DFT results

ZrS2, 2D sheet, 2L, parallel orientation, S eclipsing S / optB88-vdW / ionization energy: 6.84 eV
SnS2, sheet, two layers, turned 180°, S over S / HSEsol / ionization energy: 7.37 eV
MoTe2, 2D sheet, bilayer, one layer rotated by 180°, Te directly above Te / rev-vdW-DF2 / ionization energy: 5.10 eV
InTe, 2D sheet / HSE / ionization energy: 5.83 eV
SnSSe, 2D sheet / rev-vdW-DF2 (remark: doubtful) / ionization energy: 6.57 eV
InGaSe2, 2D sheet / PBE+D3 (remark: doubtful) / ionization energy: 6.00 eV
WS2, sheet / HSE / ionization energy: 6.21 eV
GaSe, 2D sheet, 2L, parallel orientation, Se eclipsing Se / PBE+D3(BJ) / ionization energy: 5.60 eV
MoS2, 2D sheet / HSE / ionization energy: 6.42 eV
PbBr2, 2D sheet / HSE06@PBE / ionization energy: 7.61 eV
WO2, sheet, two layers, turned 180°, O over a hollow / GGA-PBE / ionization energy: 6.28 eV
WTe2, sheet, two layers, turned 180°, Te over a hollow / rev-vdW-DF2 / ionization energy: 4.92 eV
WSeTe, 2D sheet, two monolayers stacked with a 180° twist, selenium over hollow sites / HSE06@PBE (remark: doubtful) / ionization energy: 4.25 eV
WSe2, 2D sheet, two monolayers stacked with a 180° twist, selenium over hollow sites / DFT-LDA / ionization energy: 5.30 eV
MnBi2Te4, 2D sheet, bilayer, parallel stacking, Te over Bi / DFT-LDA / ionization energy: 4.76 eV
Ga2SeS, sheet, two layers, parallel, S over Se / DFT-LDA (remark: doubtful) / ionization energy: 5.75 eV
LuTlPI, 2D sheet / r²SCAN (remark: doubtful) / ionization energy: 5.55 eV
GaTe, sheet, two layers, turned 180°, Te over a hollow / r²SCAN / ionization energy: 5.03 eV
CdI2, 2D sheet, bilayer, parallel stacking, I over Cd / GGA-PBE / ionization energy: 6.25 eV
NiBr2, 2D sheet, two monolayers stacked with a 180° twist, bromine above deeper-lying bromine / GGA-PBE / ionization energy: 5.88 eV
PtO2, sheet, two layers, turned 180°, O over O / HSE06@PBE / ionization energy: 8.09 eV
InSe, 2D sheet, bilayer, parallel stacking, Se over In / HSE / ionization energy: 6.10 eV
CaCl2, 2D sheet / optB88-vdW / ionization energy: 8.35 eV
Zn2PBr, 2D sheet / RPBE (remark: doubtful) / ionization energy: 4.22 eV